At the vdW-DF3-opt2 level, rocksalt indium(III) nitride ([110]–[001] shear strain: +6.75%) shows a lowest optical phonon at the zone centre (negative if imaginary) of 259.4 cm⁻¹. At the DD-r2SCANH level, GeSeSnTe [R3m] (at 1.5 gigapascals) shows a calculated smallest direct gap of 0.512 eV. At the AM05 level, AgCaNiSi2 [F222] shows a density of states within about 0.4 eV of the Fermi level of 0.515 states/eV per atom. According to MS0, In4La3S12Y [Pm] has an energy of formation of -1.47 eV per atom. According to DFT (r2SCAN), LiBa2AgAs2 [P-6m2] (remark: doubtful) has a mean electron mass of 0.09 electron masses. At the DFT (PBEsol) level, OSe3Sr4 [R-3m] (remark: without LO-TO splitting) shows a top optical phonon of 298 cm⁻¹. According to PET-OMAD-S (machine-learned potential), As2Ga3In3Sb4 [Pmm2] (remark: without LO-TO splitting) has a top optical phonon of 223 cm⁻¹. According to r2SCAN+rVV10, Co2MgSi2Sr [P-3m1] has a volume of 17.1 Å³ per atom. At the HSE12s level, InGaAsBi [P3m1] shows an elastic constant C44 of 22.34 GPa, a Poisson's ratio (Hill average) of 0.267, a longitudinal speed of sound in a polycrystal of 3.683 km/s, a transverse speed of sound in a polycrystal of 2.075 km/s and an elastic Debye temperature of 221.1 K. At the DFT (PBEsol) level, Bi2GaIn2P [P3m1] (remark: doubtful; metallic, and in good metals electrons carry most of the heat; the lattice part leaves out scattering by electrons, so may be too high) shows a lattice thermal conductivity along the c axis at 300 K of 1.642 W/(m K). According to DFT (r2SCAN), Hf3C2 [P-3m1] (remark: without LO-TO splitting) has a top optical phonon of 589 cm⁻¹. At the HISS level, CdZn4SeTe4 [R3m] (+1.2% biaxial strain in the (10-10) plane) shows a volume of 28.9 Å³ per atom. At the r2SCAN+D3(BJ)-ATM level, Na2ScSbTe4 [P2/m] shows a mean electron mass of 0.21 electron masses. According to DFT (PBEsol), Mo4NbTa [Cmmm] has a volume of 16.0 Å³ per atom. According to DFT (r2SCAN), zincblende zinc(II) selenide ([110]–[001] shear strain: +1.8%) has a calculated band gap of 1.82 eV. In the lab, unstrained ZnSe (sphalerite, F-43m) shows a band gap of 2.58 eV (at Γ). According to MACE-MPA-0 (machine-learned potential), Ge2Si3Sn5 [Imm2] (remark: without LO-TO splitting) has a top optical phonon of 353 cm⁻¹. According to DFT (PBEsol), ruthenium dinitride (RuN2) [Pnnm] has a density of states within about 0.4 eV of the Fermi level of 0.481 states/eV per atom. At the HISS level, AlPt2Rh [P4/mmm] shows a calculated band gap of 0.00 eV. According to DFT (PBEsol), aluminium niobate (AlNbO4) [I-4m2] (initial symmetry I-4m2) has a calculated band gap of 1.77 eV. According to PET-OMAD-S (machine-learned potential), ScNi2P2 [P-3m1] has a bulk modulus of 136 GPa. According to hybrid DFT (HSE06), AlGa3NbZr [R3m] has a calculated band gap of 0.00 eV. According to PET-OMat-S (machine-learned potential), RhNiCuGa [F-43m] has a longitudinal speed of sound in a polycrystal of 5.105 km/s, a transverse speed of sound in a polycrystal of 2.388 km/s and an elastic Debye temperature of 343.5 K. According to DFT (r2SCAN), C2GeSi [P-4m2] (at 5 gigapascals) has a volume of 10.9 Å³ per atom. At the DFT (PBEsol) level, Br6CoPt [R-3] shows a shear modulus (Hill average) of 22.51 GPa, a Young's modulus (Hill average) of 56.01 GPa, an elastic constant C11 of 58.03 GPa, an elastic constant C12 of 14.46 GPa, an elastic constant C13 of 29.36 GPa and an elastic constant C33 of 75.82 GPa.